First-principles data

When HfS (space group P6₃/mmc, hexagonal) is calculated with HSE06 (remark: without LO-TO splitting), the maximum zone-center phonon frequency (no LO-TO splitting) is 323 cm⁻¹.

We ran r²SCAN on AlTaO4 (space group F-43m) (remark: without LO-TO splitting) and found that its maximum zone-center phonon frequency (no LO-TO splitting) is 1067 cm⁻¹.

When In₂Ga₂NSb₃ (space group P3m1, trigonal) is calculated with HSE06 (remark: without LO-TO splitting), the maximum zone-center phonon frequency (no LO-TO splitting) is 520 cm⁻¹.

We ran r²SCAN on ordered AlAs₀.₈Sb₀.₂ (space group I4̄, tetragonal) (+0.8% uniaxial strain along [001]) (remark: without LO-TO splitting) and found that its maximum zone-center phonon frequency (no LO-TO splitting) is 350 cm⁻¹.

When CoCuPd₈ (space group Cmmm, orthorhombic) (at 6 GPa) is calculated with r²SCAN (remark: without LO-TO splitting), the maximum zone-center phonon frequency (no LO-TO splitting) is 252 cm⁻¹.

We ran GFN1-xTB (tight binding) on Ga₂AlBP₄ (space group P3m1, trigonal) (+3% biaxial strain in the (10-10) plane) (remark: without LO-TO splitting) and found that its maximum zone-center phonon frequency (no LO-TO splitting) is 610 cm⁻¹.

We ran PET-OMat-S (machine-learned potential) on Ti₆PdPt (space group Pm3̄, cubic) (remark: without LO-TO splitting) and found that its maximum zone-center phonon frequency (no LO-TO splitting) is 317 cm⁻¹.

When InSnSb (space group P6₃mc, hexagonal) (+2.4% uniaxial strain along [0001]) is calculated with PET-OMAD-S (machine-learned potential) (remark: without LO-TO splitting), the maximum zone-center phonon frequency (no LO-TO splitting) is 131 cm⁻¹.